DFT results

Crystal & Case & Functional & Volume [Å³/atom] \\
\hline
layered perovskite Sr$_2$MoO$_4$ & 6 GPa & SevenNet-l3i5 (machine-learned potential) & 14 \\